DFT results

SrMgGa4 (space group P-6m2) was studied in rSCAN, where its N(E) within ~0.2 eV of EF equals 0.244 states/eV per atom.
Within LDA, 1T-VTe2 (under uniaxial strain of +0.5% in the [0001] direction) is found to have a N(E) within ~0.2 eV of EF of 0.840 states/eV per atom, a mean Fermi speed of 2.836 10⁵ m/s, a near-EF spin polarization of -1.65 %, a highest spin moment of any atom of 0.463 Bohr magnetons and an orbital moment of the most magnetic element of 0.000 Bohr magnetons.